Calculated properties

Within rev-vdW-DF2, H atom transfer from adsorbed C2H5 to the Si-terminated (112) surface of tetragonal WSi2, leaving CH3CH* (remark: the barrier may be too low, as DFT didn't follow the whole path) is found to have a breaking C-H bond distance at the TS of 1.74 angstrom, a ν‡ (magnitude of the imaginary frequency, fixed slab) of 705 1/cm, a net charge on the adsorbate at the saddle point (Bader partitioning) of -1.08 e and an E_ZPE(TS) − E_ZPE(IS) of -0.16 eV. a threefold-coordinated As with a dangling bond (bonded to one Al, one Ga and one In) near the interface of Al2O3 on As-terminated (001) In0.5Ga0.5As (1.0 Å into the In0.5Ga0.5As from interface 2, the lower As-terminated (001) face of In0.5Ga0.5As against Al2O3, total charge 0, reaction: As-H + H2O → As-OH + H2) was studied in RPBE (remark: one path at one site in one model; an end point may not be fully relaxed; more than one step, with one saddle converged; not checked against measurements), where its energy of the transition state with respect to a lone neutral passivated site and a free H2O molecule equals 1.53 eV. A free-standing [111] nanowire (d = 0.43 nm) of ruthenium monosilicide (space group #221) (6 atoms per unit cell, composition Ru3Si3, T = 300 K, transport along the wire axis) was studied in RPBE on rescaled r2SCAN geometries (remark: not checked against measurements), where its ballistic Landauer conductance at μ − EF = -0.2 eV equals 1.53 G₀, its ballistic Landauer conductance at μ − EF = -0.1 eV equals 1.56 G₀, its ballistic Landauer conductance at μ − EF = +0.1 eV equals 2.84 G₀ and its ballistic Landauer conductance at μ − EF = +0.2 eV equals 2.93 G₀. the reaction CH2C(CH2)CO* → CH2CCH2* + CO* on Ru(0001) was studied in optB88-vdW//rev-vdW-DF2 (remark: not checked against measurements), where its reaction energy at infinite separation of the adsorbed species equals -0.51 eV. Within r2SCAN+rVV10, the reaction O-H* + SiH2(NHtBu)2 → O-SiH2(NHtBu)* + tBuNH2 (first ligand exchange) on amorphous SiO2 with 4.1 OH per nm² (1.45 nm² cell) (remark: one patch of a glass that a learned potential made) is found to have a d_Si-O (new bond, final state) of 1.67 angstrom. A N vacancy next to Si on the N site in β-trisilicon tetranitride (charge -1, spin 1/2, on the N site with 3 Si at a mean 1.74 Å and the N site with 3 Si at a mean 1.74 Å, about C1 symmetry, nucleus: Si with 3 Si at 2.17 to 2.21 Å, part of the defect, 2.54 Å from the atom with the most spin) was studied in HSE06 (remark: this charge is never the stable one; the isotropic part lacks core polarization), where its smallest-magnitude principal value of the ²⁹Si hyperfine tensor equals -145 MHz, its intermediate-magnitude principal value of the ²⁹Si hyperfine tensor equals -159 MHz and its ²⁹Si principal hyperfine coupling constant of largest magnitude equals -168 MHz. An In atom (bonded to 5 O; 3.91 Å from the defect) at interstitial H (charge -1; as H on metal; nearest metals Zn at 1.8 Å, In at 2.0 Å, Ga at 2.8 Å, Ga at 3.1 Å and In at 3.2 Å) in amorphous InGaZnO4 was studied in r²SCAN (remark: such values missed their lab check, which had only other elements; a learned potential made the glass; usually not the lowest form at this charge), where its ¹¹⁵In NMR quadrupolar coupling parameter C_Q equals -179 MHz and its asymmetry parameter η of the electric field gradient tensor equals 0.73. The reaction Si (adatom) + Ge (top layer) → Si (top layer) + Ge (adatom) (incorporation of an adatom) on clean Si(001)-2×1, with its top layer of Ge (2.36 nm² cell) was studied in RPBE//r2SCAN+rVV10 (remark: not checked against measurements), where its incorporation energy (negative if favourable) equals -0.32 eV. HfO2 (Pca2₁) ((001) film, biaxial strain ε = +3%, uniform switching, tetragonal pathway) was studied in PBEsol (remark: not checked against measurements; the tetragonal structure is no minimum here, so the path may pass by others), where its spontaneous polarization Ps (half the switched charge along c) equals 42.1 μC/cm². Within transition-state theory on r2SCAN+rVV10, tetraisopropoxohafnium adsorbed on OH-terminated amorphous Al2O3 (7.2 OH nm⁻²) (simulation cell cross-section 2.22 nm²) (remark: not checked against measurements; includes a surface proton's move; one patch of a glass that a learned potential made; the slab has a lower form) is found to have a kB T² d ln k_des/dT for molecular desorption at 250 °C of 2.69 eV, a log10(A_des / s⁻¹) for molecular desorption at 250 °C of 22.8, a log10 k_des (k_des in s⁻¹) for desorption of the intact molecule at 150 °C of -9.3, a log10 k_des (k_des in s⁻¹) for desorption of the intact molecule at 250 °C of -3.1, a log10 k_des (k_des in s⁻¹) for desorption of the intact molecule at 350 °C of 1.0 and a log10 k_des (k_des in s⁻¹) for desorption of the intact molecule at 450 °C of 4.0. substitutional N on the O site in amorphous In-Ga-O (In:Ga = 1:5) (O site, first coordination shell in the undefected structure: 3 Ga at 1.84, 1.84, 1.92 Å) was studied in HISS (remark: a learned potential made the glass; not checked against measurements, and a related check on crystals missed; one site in one model; includes a lasting rearrangement of the glass), where its (+1/-1) level's depth below the conduction band minimum equals 1.58 eV and its (+1/-1) level relative to the valence band maximum equals 2.68 eV. a vacancy of S beside a vacancy of S in the same plane in free-standing monolayer 1T-ZrS2 was studied in r2SCAN+rVV10 (remark: depends on the cell's size; not checked against measurements), where its Eb (positive = bound) for neutral pair from neutral constituents equals -0.18 eV.